First-principles data

## rhombohedral SrFeBi2O6 (R3), +3% uniaxial strain along [0001]
HSE06 results
theoretical E_g: 0.30 eV

## cubic MnFe7 (Im-3m)
HSE06 results
theoretical E_g: 0.00 eV

## orthorhombic TaWIr3Co3 (Amm2), at 5 GPa
HSE06 results
volume: 13.4 Å³ per atom

## tetragonal Cs2KHfOF5 (I4mm)
MS2 results
theoretical E_g: 5.19 eV